Simulation summary

[PBEsol ΔSCF on r²SCAN+rVV10 geometries] bare Si(111), with adatoms and rest atoms (2×2), surface Si atom (bonded to 3 Si, and to Hf of the adsorbate; 1.0 Å below the adsorbate-free surface's top heavy atom) beside intact adsorbed HfCl4, coverage 0.65 per nm² (remark: its lab check passed, but had no case like this; the real surface's full reconstruction is left out; partly dissociated, with a bond stretched by over 18%; at best metastable, as a reacted form is lower): Si 2p3/2 binding energy (referenced to the vacuum level of the adsorbate-free surface, calibrated to one measured line) = 103.96 eV, E_B(Si 2p3/2) − E_B(substrate Si 2p3/2) = -0.27 eV
[r²SCAN ΔSCF on r²SCAN+rVV10 geometries] clean (110) surface of GaAs, Si atom (in SiH3; bonded to 3 H, and to As of the surface) of the adsorbed product of the step SiH3(NiPr2) → SiH3* + NiPr2*, coverage 0.74 per nm² (remark: its lab check passed, but had no case like this; the product may have lower forms): Si 2p3/2 binding energy (referenced to the vacuum level of the adsorbate-free surface, calibrated to one measured line) = 105.45 eV
[PBEsol ΔSCF on r²SCAN+rVV10 geometries] bare 4H-polytype SiC(11-20), surface Si atom (bonded to 3 C, and to S of the adsorbate; 0.1 Å above the adsorbate-free surface's top heavy atom) beside reacted EtSH (split into C2H5S (on Si) and H (on C)), coverage 0.93 per nm² (remark: its lab check passed, but had no case like this; other products may be lower): Si 2p3/2 binding energy (referenced to the vacuum level of the adsorbate-free surface, calibrated to one measured line) = 105.47 eV, E_B(Si 2p3/2) − E_B(substrate Si 2p3/2) = -0.10 eV
[HSE06 ΔSCF on r²SCAN+rVV10 geometries] H:Si0.5Ge0.5(100)-(2×1) with both atoms of every dimer singly H-terminated, surface Si atom (bonded to 3 Ge, and to W of the adsorbate; 0.1 Å below the adsorbate-free surface's top heavy atom) beside the adsorbed product of the step Si-H* + WF6 → Si-WF5* + HF, coverage 0.82 per nm² (remark: its lab check passed, but had no case like this; one random arrangement of the alloy; the product may have lower forms; less sure, as electrons probably drifted into a level that the hole pulls down): Si 2p3/2 binding energy (referenced to the vacuum level of the adsorbate-free surface, calibrated to one measured line) = 104.19 eV, E_B(Si 2p3/2) − E_B(substrate Si 2p3/2) = 0.19 eV
[r²SCAN ΔSCF on r²SCAN+rVV10 geometries] ZrO2(-111) (monoclinic, hydroxylated, 2.3 terminal OH + 2.3 bridging OH + 2.3 H2O per nm²), Si atom (in SiH3; bonded to 3 H, and to O of the surface) of the adsorbed product of the step O-H* + SiH3(NiPr2) → O-SiH3* + HNiPr2, coverage 0.75 per nm² (remark: its lab check passed, but had no case like this; the product may have lower forms): Si 2p3/2 binding energy (referenced to the vacuum level of the adsorbate-free surface, calibrated to one measured line) = 106.05 eV
[PBEsol ΔSCF on r²SCAN+rVV10 geometries] Ru(0001), with a quarter layer of O in hcp hollows (2×2), Si atom (bonded to 4 I, and to O of the surface) of intact adsorbed SiI4, coverage 0.99 per nm² (remark: its lab check passed, but had no case like this; at best metastable, as a reacted form is lower): Si 2p3/2 binding energy (referenced to the Fermi level, calibrated to one measured line) = 101.30 eV
[HSE06 ΔSCF on r²SCAN+rVV10 geometries] pristine β-Si3N4(0001), surface Si atom (bonded to 3 N, and to N of the adsorbate; 0.2 Å below the adsorbate-free surface's top heavy atom; Si-N 1.62 to 1.81 Å, Si-adsorbate N 1.87 Å) beside intact adsorbed Ta(NMe2)5, coverage 0.67 per nm² (remark: its lab check passed, but had no case like this; the surface is metastable, as it has a lower form; at best metastable, as a reacted form is lower): Si 2p3/2 binding energy (referenced to the vacuum level of the adsorbate-free surface, calibrated to one measured line) = 106.86 eV, E_B(Si 2p3/2) − E_B(substrate Si 2p3/2) = 0.05 eV
[HSE06 ΔSCF on r²SCAN+rVV10 geometries] non-crystalline HfO2 carrying 6.7 OH per nm² of surface, Si atom (bonded to 3 H and N) of intact adsorbed SiH3(NMe2), coverage 0.84 per nm² (remark: its lab check passed, but had no case like this; one small patch, and a learned potential made the glass): Si 2p3/2 binding energy (referenced to the vacuum level of the adsorbate-free surface, calibrated to one measured line) = 105.98 eV
[PBEsol ΔSCF on r²SCAN+rVV10 geometries] (0001) face of wurtzite-structure ZnO after hydroxylation, carrying 5.6 OH bridges per nm², Si atom (bonded to 2 H and 2 Cl, and to O of the surface) of intact adsorbed SiH2Cl2, coverage 0.92 per nm² (remark: its lab check passed, but had no case like this; the slab has an unscreened polarization field; the slab's own field lowers the top's lines by roughly 0.2 eV against the substrate's; at best metastable, as a reacted form is lower; a bond of the surface opens): Si 2p3/2 binding energy (referenced to the vacuum level of the adsorbate-free surface, calibrated to one measured line) = 105.13 eV
[r²SCAN ΔSCF on r²SCAN+rVV10 geometries] bare (100)-oriented germanium surface with asymmetric dimers in a primitive (2×2) pattern, Si atom (bonded to 4 O) of intact adsorbed Si(OEt)4, coverage 0.78 per nm² (remark: its lab check passed, but had no case like this): Si 2p3/2 binding energy (referenced to the vacuum level of the adsorbate-free surface, calibrated to one measured line) = 107.83 eV
[PBEsol ΔSCF on r²SCAN+rVV10 geometries] clean C54-TiSi2(001), surface Si atom (bonded to 2 Si and 3 Ti, and to C of the adsorbate; 0.1 Å below the adsorbate-free surface's top heavy atom) beside intact adsorbed CH2, coverage 0.64 per nm² (remark: its lab check passed, but had no case like this; the thin slab distorts; the surface is metastable, as it has a lower form): Si 2p3/2 binding energy (referenced to the Fermi level, calibrated to one measured line) = 99.58 eV, E_B(Si 2p3/2) − E_B(substrate Si 2p3/2) = 0.43 eV
[PBEsol ΔSCF on r²SCAN+rVV10 geometries] a-SiO2 with 2.1 OSiMe3/nm² and 2.1 OH/nm², surface Si atom (bonded to O and 2 C, and to C of the adsorbate; 1.8 Å below the adsorbate-free surface's top heavy atom) beside reacted CO (turned into C2H3O (with CH3 from the slab, on Si)), coverage 0.69 per nm² (remark: its lab check passed, but had no case like this; one small patch, and a learned potential made the glass; the surface is metastable, as it has a lower form; other products may be lower): Si 2p3/2 binding energy (referenced to the vacuum level of the adsorbate-free surface, calibrated to one measured line) = 105.74 eV, E_B(Si 2p3/2) − E_B(substrate Si 2p3/2) = -2.38 eV